Within LDA, WS3 [Cmcm] is found to have a volume per atom of 25.2 Å³/atom.
Within PET-OMAD-S (machine-learned potential), ordered YTa0.5Nb0.5O4 [P2, no. 3] (4 GPa) is found to have a volume per atom of 11.8 Å³/atom.